Calculated properties

CuAg2PS4 [I-4], Si_P defect, 1-in-4 replacement by HSE06 hybrid DFT (remark: doubtful: it includes the strain energy of another functional's geometry) => substitutional energy -0.4 eV
AuRbCsP [Ama2] by DFT (PBEsol) => formation energy from the elements -0.5 eV atom⁻¹
NiCoSi [Pnma], Mg_Co defect, 1-in-8 replacement by r2SCAN meta-GGA => a 5.008 angstrom, b-axis length 3.682 angstrom, c-axis lattice parameter 7.013 angstrom, mean dopant-site bond length (CN = 13) 2.584 angstrom, relative variation of the volume per atom 2.933 %
Mo2As3 [C2/m] by r2SCAN meta-GGA => formation energy from the elements -0.3 eV atom⁻¹
Ni2CoRu [R-3m], (10-10) surface, thickness t = 5.1 Å by DFT (PBEsol) => near-Fermi-level density of states (DOS, window half-width ≈ 0.2 eV) 1.650 states/eV per atom, spin polarization near the Fermi level -34.01 %, highest spin magnetic moment among all atomic sites 1.893 μ_B
Sb4Te3 [R3m] by r2SCAN meta-GGA => a 8.631 angstrom, c-axis lattice parameter 43.41 angstrom
NiRu4 [Immm] by r2SCAN+rVV10 => formation energy from the elements 0.1 eV atom⁻¹
NaMoF6 [Fm-3m], (001) surface, 4.2 Å film by SCAN+rVV10 => magnetization M 0.1 μ_B/atom
Sr2AgPdNi8 [P-6m2] by WC (remark: doubtful: it includes the strain energy of another functional's geometry) => formation energy from the elements 0.0 eV atom⁻¹
ThPo2Br2 [C2/m], (001) surface, thickness t = 20.2 Å by BEEF-vdW => near-Fermi-level density of states (DOS, window half-width ≈ 0.2 eV) 0.213 states/eV per atom
VTi3Te8 [R-3m], sheet, 1L by r2SCAN+D3(BJ) => magnetization M 0.1 μ_B/atom
PdPtFe5Mn [Amm2], Au_Pd defect, 1-in-4 replacement by OFR2 (remark: doubtful: it includes the strain energy of another functional's geometry) => substitutional energy 0.4 eV
BaTeSe2 [C2/c], (001) surface, thickness t = 7.2 Å by rVV10 => CBM depth below vacuum 4.3 eV
NiCo3As3S5 [R3] by WC => near-Fermi-level density of states (DOS, window half-width ≈ 0.4 eV) 0.541 states/eV per atom
CaMn2Sb2 [P-3m1], (11-20) surface, 8.3 Å film by DFT (PBEsol) (remark: not the ground state) => magnetization M 1.4 μ_B/atom
SnHgCa, (10-10) film, approx. thickness 8 Å, Ag instead of the outermost Hg by HISS+SOC => near-Fermi-level density of states (DOS, window half-width ≈ 0.2 eV) 0.354 states/eV per atom
ZrZnCu2Se4 [I-42m] by DFT (PBEsol) => optical absorption threshold at 10 per micron 1.737 eV, reflectance at 589 nm 43.46 %, refractive index at 589 nm 4.255, extinction coefficient at 589 nm 1.578, refractive index at 193 nm 1.971, extinction coefficient at 193 nm 1.667
PtAuGa2 [P-3m1], Si substituting for Ga, 5.56% Si by r2SCAN meta-GGA => a 3.909 angstrom, c-axis lattice parameter 5.388 angstrom, mean dopant-site bond length (CN = 6) 2.519 angstrom, relative variation of the volume per atom -0.344 %
GeAs2Te4 [R-3m], sheet, 2 layers by HISS => calculated E_gap 0.8 eV
IrLa [P63/mmc], (10-10) surface, thickness t = 3.8 Å by r2SCAN meta-GGA => avg. NN distance rNN 2.878 angstrom, separation of the film's two opposite outermost atomic planes 2.176 angstrom, min. internuclear distance 2.878 angstrom
rock-salt HfN [Fm-3m], Cu substituting for Hf, 1 in 27 by r2SCAN+SOC (remark: doubtful) => near-Fermi-level density of states (DOS, window half-width ≈ 0.4 eV) 0.251 states/eV per atom
InHf2Te4 [P2/m], Vac_Te× defect (5-fold site), 28 atoms per supercell by r2SCAN meta-GGA => near-Fermi-level density of states (DOS, window half-width ≈ 0.4 eV) 0.410 states/eV per atom
Ga4Sc2La [Immm], (010) surface, thickness t = 8.3 Å by vdW-DF-C09 (remark: doubtful: it includes the strain energy of another functional's geometry) => specific surface energy 1.6 J/m²
Hf5S6Se4 [C2/m] by HSE06+D3(BJ) => calculated min. direct gap 1.641 eV, hole effective mass (harmonic mean over directions) 0.319 m₀
SrCa2Te3 [Immm], (010) surface, 9.6 Å film by SCAN+rVV10 (remark: doubtful: it includes the strain energy of another functional's geometry) => specific surface energy 0.4 J/m²
PtHfS2Se2 [P-3m1], Pt_Se× defect, 24-atom host supercell, chemical potentials taken from the elemental phases by rev-vdW-DF2 => formation energy E_f 1.6 eV
Zn2BeTe3 [P3m1], (11-20) surface, thickness t = 8.4 Å by DFT (PBEsol) => specific surface energy 0.3 J/m²
CuIr2O6 [P42/mnm] by r2SCAN meta-GGA => a 4.465 angstrom, c-axis lattice parameter 9.334 angstrom, ρ 9.708 g/cm^3, avg. NN distance rNN 1.921 angstrom, min. internuclear distance 1.908 angstrom
InRhY [P-62m] by DFT (PBEsol) => near-Fermi-level density of states (DOS, window half-width ≈ 0.2 eV) 0.663 states/eV per atom
ilmenite-type VCuO3 [R-3] by AM05 (remark: doubtful) => hole effective mass (harmonic mean over directions) 2.242 m₀
Al5InCaBa4 [P-6m2], Hg_Al defect (4-fold site), 1-in-20 replacement by HSE06 hybrid DFT => near-Fermi-level density of states (DOS, window half-width ≈ 0.4 eV) 0.493 states/eV per atom
La6NSe3S2 [C2/m], (010) surface, 6.1 Å film by WC => near-Fermi-level density of states (DOS, window half-width ≈ 0.2 eV) 0.524 states/eV per atom